First-principles data

| Crystal | Symmetry | Method | G_Hill [GPa] | VRH Young's modulus [GPa] | c11 [GPa] | c12 [GPa] | c13 [GPa] | c33 [GPa] |
|---|---|---|---|---|---|---|---|---|
| AlGa2Sb3 | P3m1 | MACE-MPA-0 (machine-learned potential) | 25.55 | 65.61 | 91.48 | 33.80 | 26.82 | 97.61 |